Simulation summary

SiGeN₂O in Cc, No. 9 by HSE03 (remark: doubtful: it includes the strain energy of another functional's geometry) => excess enthalpy over a mechanical mixture of Cmc21 Ge₂N₂O and Cmc21 Si₂N₂O 1.211 meV/atom